Simulation summary

We ran r2SCAN with spin–orbit coupling on Cu2BaSb2 in P4/nmm (r2SCAN-relaxed structure) and found that its G/A (ballistic) across (001) is 0.147 ×10¹⁵ S/m², its G/A (ballistic) across (100) is 0.462 ×10¹⁵ S/m², its G/A (ballistic) across (110) is 0.397 ×10¹⁵ S/m², its G/A (ballistic) across (101) is 0.430 ×10¹⁵ S/m² and its G/A (ballistic) across (111) is 0.385 ×10¹⁵ S/m².
We ran LAK on AlB2-type zirconium diboride in P6/mmm (r2SCAN-relaxed structure) and found that its G/A (ballistic) across (0001) is 0.314 ×10¹⁵ S/m², its G/A (ballistic) across (10-10) is 0.336 ×10¹⁵ S/m², its G/A (ballistic) across (11-20) is 0.338 ×10¹⁵ S/m² and its G/A (ballistic) across (10-11) is 0.336 ×10¹⁵ S/m².